a regular Hf-O bond near the interface of amorphous HfO2 on amorphous Al2O3, 1.3 Å into the amorphous HfO2 from interface 1, total charge 0, reaction: Hf-O + H2 → Hf-H + H-O by hybrid DFT (HSE06) (remark: one path at one site in one model; the bonds that change differ from those named; not checked against measurements) => formation energy of the initial state from the neutral site and gas-phase H2 1.32 eV, transition-state energy relative to the isolated neutral site and gas-phase H2 1.45 eV, final-state energy on the reaction path, measured from the unreacted neutral site and isolated H2 0.57 eV
magnesium- and zirconium-codoped wurtzite GaN, with 16.7% and 16.7% of cation sites occupied, respectively, (0001) film at -2% biaxial strain, one quasi-random Ga32Mg8Zr8N48 cell, single domain by DFT (r2SCAN) (remark: not checked against measurements) => second-order elastic constant C11 299 GPa, second-order elastic constant C12 146 GPa, second-order elastic constant C13 115 GPa, second-order elastic constant C33 289 GPa, second-order elastic constant C44 69 GPa
GaN(0001) with adsorbed H, reaction Ga(CH3)3(g) + H* → Ga(CH3)2* + CH4(g) (exchange with a surface group; the molecule's C atom bonds to the surface group's H atom, and the rest of the molecule stays on the surface) at a surface Ga atom, H on three top atoms in four, 1.05 nm² cell by RPBE//r2SCAN+rVV10 (remark: not checked against measurements; other bonds change too; the product isn't quite the equation's) => energy of the separated products relative to the separated reactants 0.79 eV, energy of reaction from isolated reactants to adsorbed products, before any product desorbs 0.88 eV, energy required to desorb the gaseous product -0.09 eV
pristine Si–O bond near the a-SiO2/a-InGaZnO4 interface (structural model 2), 0.8 Å into the amorphous SiO2 from interface 2, total charge 0, reaction: Si-O + H2 → Si-H + H-O by hybrid DFT (HSE06) (remark: one path at one site in one model; an end point may not be fully relaxed; more than one step, with one saddle converged; not checked against measurements) => transition-state energy relative to the isolated neutral site and gas-phase H2 1.83 eV
initially clean anatase TiO2(101) after adsorption of 1.7 HF/nm², 1.16 nm² cell by r2SCAN+rVV10 (remark: from a provisional projection) => mean ICOHP in the starting surface of the oxygen–titanium back bonds that remain intact, surface O subsequently bonded to 1 added H -5.92 eV, ICOHP_avg,after of retained O–Ti back bonds for surface O coordinated by 1 added H -3.71 eV
N_O defect in a-Ga-Zn-O (Ga/Zn = 1/2), at an O site originally bonded to Ga at 1.83 Å, Ga at 1.85 Å, Zn at 1.99 Å by HSE06 (relaxed in HSE06) (remark: a learned potential made the glass; not checked against measurements, and a related check on crystals missed; the RPA puts such levels lower in energy; one site in one model) => (-/+) charge transition level below the CBM 1.55 eV
amorphous SiO2 with a surface OH density of 4.1 nm⁻², band of the torsion of OH bonded to Si (one mode per cell) at the reacting site before the step O-H* + SiMe3(NMe2) → O-SiMe2(NMe2)* + CH4, 1.5 nm² cell by DFT (PBEsol) (remark: not checked against measurements; one small patch, and a learned potential made the glass; less sure, as it couples to atoms that were held) => surface-normal component of the infrared intensity per cell 9.4 km/mol
2-atom W cluster on clean Si(100), p(2×2) asymmetric-dimer reconstruction, lowest form found, unreacted with the surface by DFT (PBEsol) (remark: the same calculation in r2SCAN+rVV10 missed its lab check; may include a change of the surface itself; rests on an intact structure that is metastable against reacting with the surface) => cluster binding energy per atom vs. separated adatoms on the surface (positive = bound) 0.23 eV, binding energy of one atom to the rest of the adsorbed cluster, relative to an isolated adatom (positive if bound) 0.46 eV, formation energy per atom relative to the bulk metal 2.35 eV, per-atom atomisation energy of the adsorbed cluster into gas-phase atoms, leaving the clean slab 6.79 eV
amorphous-phase InGaZnO4, O atom (bonded to 1 In, 2 Ga and 1 Zn; 3.14 Å from the defect) at an O vacancy holding one H (charge +1; as H on metal; the missing O was bonded to 1 In, 1 Ga and 2 Zn; nearest metals Ga at 2.0 Å, Zn at 2.2 Å, Zn at 2.4 Å, In at 3.0 Å and Ga at 3.1 Å) by LAK on r2SCAN geometries (remark: such values missed their lab check; a learned potential made the glass; the sign means little, as η is near 1) => nuclear quadrupole coupling constant C_Q of ¹⁷O -1.89 MHz
amorphous phase of In-Ga-Zn-O with 5:1:6 cation stoichiometry, O atom (bonded to 1 In and 3 Zn; 3.92 Å from the defect) at interstitial H (charge -1; as a hydroxyl; nearest metals In at 2.2 Å, Zn at 2.4 Å, Zn at 2.5 Å, In at 2.5 Å and In at 2.9 Å) by LAK on r2SCAN geometries (remark: such values missed their lab check; a learned potential made the glass; metals trap two of the electrons, and in HSE06 such forms are almost never as stable as charge +1; includes a lasting rearrangement of the glass) => nuclear quadrupole coupling constant C_Q of ¹⁷O 3.92 MHz
InAl7N8 (Cm), Ca incorporated on the In sublattice, an ordered alloy by DD-RSH-CAM (remark: a lower state may be missing; a further charge may be stable; this method missed its lab check) => highest thermodynamically stable charge state 2 e, lowest thermodynamically stable charge state -1 e
MoN (Pnma), vacancy-assisted Ni migration, on Mo's site, paired with a vacancy of Mo, axes b < c < a by DFT (r2SCAN) (remark: not checked against measurements; the perfect host can distort, which makes this less sure; activation energies built on it missed their lab check) => diffusion barrier along [010] 2.33 eV, Em (3D), upper bound 2.67 eV, highest saddle-point energy for solute jumps, relative to the most stable solute–vacancy pair 0.86 eV
two-atom system of uncharged Ca and Ba in free space, lowest electronic state found by scalar-relativistic r2SCAN => highest occupied molecular orbital energy at a separation of 0.7 Å -3.63 eV, highest occupied molecular orbital energy at a separation of 0.8 Å -3.76 eV, highest occupied molecular orbital energy at a separation of 0.9 Å -3.70 eV, highest occupied molecular orbital energy at a separation of 1 Å -3.39 eV, highest occupied molecular orbital energy at a separation of 1.1 Å -3.24 eV, highest occupied molecular orbital energy at a separation of 1.2 Å -3.60 eV
beta-brass (CuZn) (Pm-3m) by r2SCAN+rVV10//rev-vdW-DF2 (remark: not checked against measurements; has imaginary modes) => ΔHf(298 K), harmonic approximation -0.113 eV atom⁻¹
bond scission of adsorbed CH2 that gives CH* and H* on copper (111) by r2SCAN+rVV10//rev-vdW-DF2 (remark: not checked against measurements) => ΔrE for separately adsorbed species 0.36 eV
SiH2I2 adsorbed on Ni/Si-terminated NiSi(111) precovered with 2.6 Si per nm², 1.16 nm² cell by rev-vdW-DF2 (remark: this method missed its lab check on clean surfaces) => adsorption energy ΔE_ads (exothermic negative) -0.61 eV
α-Al2O3 (R-3c), Al monovacancy next to C incorporated on the Al sublattice, charge +3, spin 5/2, about C1 symmetry, nucleus: O with 3 Al at 1.86 to 1.94 Å, 4.12 Å from the atom with the most spin, mean of 2 alike by hybrid DFT (HSE06) => PAW-sphere p spin population of the atom 0.635 electrons
bond scission of adsorbed CH3C(CH)CHC(CH2)CH3 that gives CH3C(C)CHC(CH2)CH3* and H* on ruthenium (0001) by harmonic transition-state theory on RPBE//rev-vdW-DF2 => 200 °C forward rate constant, log10(k/s⁻¹) 11.9, 300 °C forward rate constant, log10(k/s⁻¹) 12.2, 400 °C forward rate constant, log10(k/s⁻¹) 12.4, log10 of the backward rate constant in site⁻¹ s⁻¹ at 300 °C and unit coverages 7.8
gas-phase reaction Sn(CH2Ph)Cl3 → SnCl3 + CH2Ph by r2SCAN-D4//PBE0-D3(BJ) => bond dissociation enthalpy (BDE) at 298 K 202.2 kJ/mol
bond scission of adsorbed CH3C(O)O that gives CH2C(O)O* and H* on iridium (211) by rev-vdW-DF2 (remark: not checked against measurements) => ΔrE for separately adsorbed species 0.27 eV
the gas-phase reaction V(SiMe3)4 → V(SiMe3)3 + SiMe3 by PBE0-D3(BJ) => V-L bond length in the reactant (L = leaving ligand, bound through Si) 2.546 angstrom, sum of Wiberg-Mayer bond orders to the leaving ligand 0.81, relaxed force constant of the cleaved bond, before cleavage 105 N/m, q_Bader(LG), reactant (LG = leaving group) -0.34 e, bond snapping energy (electronic, unrelaxed fragments) 183 kJ/mol
Ag (Fm-3m), free-standing 0.56 nm diameter [111] nanowire, 10 atoms per repeat, 300 K, current along the wire by PBEsol + non-self-consistent spin-orbit coupling on rescaled r2SCAN geometries (remark: not checked against measurements; partly reconstructed from the ideal cut) => G_ball 3.00 G₀, specific ballistic conductance Gb/A 0.980 ×10¹⁵ S/m², ballistic conductance per unit area relative to bulk 1.11, conductivity normalised by its bulk value at the same constant τ 0.996
vacuum-separated HfO2 (001) slab containing 5 cation planes and constructed from the antipolar orthorhombic structure (space group Pbca), indexed on a 10.0 × 5.2 × 5.0 Å cell, bare by r2SCAN+rVV10 (remark: not checked against measurements; the k-mesh can miss a band edge) => mean ionization potential (IP) of the top and bottom surfaces 7.08 eV, electron affinity referenced to the mean vacuum level of the two surfaces 3.07 eV, calculated VBM–CBM gap (counting any surface states) 4.0 eV
cleavage of the CuCl–NH2 bond in gas-phase CuCl(NH2) by ωB97M-V//ωB97X-D3(BJ) (remark: not checked against measurements; the double hybrid and the other functionals disagree) => bond dissociation energy at 0 K 2.27 eV